Simulation summary

- TiNbC2 (R-3m), (10-10) surface, 4.5 Å film: DFT (PBEsol) surface energy 4.29 J/m2
- orthorhombic silver(I) sulfate (Fddd, no. 70), (001)-oriented surface, 9.2 Å film: MACE-MPA-0 (machine-learned potential) surface energy 0.28 J/m2
- rhombohedral MgGePAs (R3m, no. 160), (11$\bar{2}$0)-oriented surface, 4.0 Å film: DFT (PBEsol) surface energy 0.34 J/m2
- Mn3Ge (P63/mmc), (0001) surface, 4.1 Å film: DFT (PBEsol) surface energy 2.01 J/m2
- Ca2N (R-3m), (11-20) surface, 3.6 Å film: r2SCAN+D4 (remark: doubtful: it includes the strain energy of another functional's geometry) surface energy 0.72 J/m2
- cubic germanium antimonide (Fm$\bar{3}$m, no. 225), (001)-oriented surface, 11.4 Å film: DFT-LDA surface energy 0.45 J/m2
- NiAs-type vanadium monophosphide, (10$\bar{1}$0)-oriented surface, 10.7 Å film: PW91 (remark: doubtful: it includes the strain energy of another functional's geometry) surface energy 1.69 J/m2
- rhombohedral ordered Ga$_{0.8}$Al$_{0.2}$Sb (R3m, no. 160), (11$\bar{2}$0)-oriented surface, 6.5 Å film: DFT (PBE) (remark: doubtful: it includes the strain energy of another functional's geometry) surface energy 0.51 J/m2
- MoPt2-type VPt$_2$, (010)-oriented surface, 9.4 Å film: SevenNet-l3i5 (machine-learned potential) surface energy 2.02 J/m2
- rhombohedral ordered In$_{0.5}$Al$_{0.5}$P (R3m, no. 160), (11$\bar{2}$0)-oriented surface, 4.0 Å film: PET-OMAD-S (machine-learned potential) surface energy 0.68 J/m2
- Zn6As3BrCl2 (P31m), (10-10) surface, 12.3 Å film: PET-MAD-S 1.6 (machine-learned potential) surface energy 0.19 J/m2
- tetragonal SrAg$_2$Si$_2$ (I4/mmm, no. 139), (100)-oriented surface, 8.6 Å film: DFT (PBEsol) (remark: doubtful: it includes the strain energy of another functional's geometry) surface energy 1.22 J/m2
- tetragonal BaAgNiP$_2$ (I$\bar{4}$m2, no. 119), (100)-oriented surface, 4.1 Å film: MACE-MPA-0 (machine-learned potential) surface energy 0.49 J/m2
- hexagonal rhenium (P6$_3$/mmc, no. 194), (10$\bar{1}$1)-oriented surface, 8.7 Å film: DFT (PBEsol) surface energy 3.87 J/m2
- rhombohedral CoAg (R$\bar{3}$m, no. 166), (11$\bar{2}$0)-oriented surface, 5.4 Å film: DFT (PBE) surface energy 1.10 J/m2
- delta′-NbN (P63/mmc), (10-10) surface, 10.2 Å film: DFT (PBEsol) surface energy 2.59 J/m2
- wurtzite mercuric telluride, (10$\bar{1}$0)-oriented surface, 16.0 Å film: DFT-LDA (remark: doubtful: it includes the strain energy of another functional's geometry) surface energy 0.22 J/m2
- delta-Ni$_2$Al$_3$, (0001)-oriented surface, 4.9 Å film: MEAM (force field) surface energy 1.17 J/m2
- CrSn2 (P6422), (0001) surface, 7.4 Å film: SevenNet-0 (machine-learned potential) surface energy 0.38 J/m2
- brookite (titania), (010)-oriented surface, 4.6 Å film: MACE-MPA-0 (machine-learned potential) surface energy 0.56 J/m2; vs experiment: TiO2 (brookite, Pbca): mean surface energy = 1 J/m² (calorimetry)
- orthorhombic PdNiGeSi (Pmn2$_1$, no. 31), (100)-oriented surface, 6.7 Å film: DFT (PBE) surface energy 1.26 J/m2
- rhombohedral GeSiCSn (R3m, no. 160), (11$\bar{2}$0)-oriented surface, 5.6 Å film: BLYP (remark: doubtful: it includes the strain energy of another functional's geometry) surface energy 0.83 J/m2
- monoclinic TiW (P2$_1$/m, no. 11), (100)-oriented surface, 10.9 Å film: MACE-MPA-0 (machine-learned potential) surface energy 2.42 J/m2
- KSn₂AsBr₂ (P6̄m2), (112̄0) facet, thickness t = 4.2 Å: DFT (PBE) (remark: doubtful: it includes the strain energy of another functional's geometry) surface energy 0.15 J/m2